AgCl4 (space group #12); HSE06+D3(BJ); theoretical energy band gap 0.0 eV
TiAl (space group #166), (10-11) surface, d_slab = 10.0 Å; HISS; theoretical energy band gap 0.0 eV [measured: bulk TiAl (phase not stated): band gap 0 eV (metallic, no gap)]
La2Sc2Sb2P (space group I4/mmm); PBEsol; theoretical energy band gap 0.0 eV
La2WO6 (space group Pmn21); PBEsol; theoretical energy band gap 2.9 eV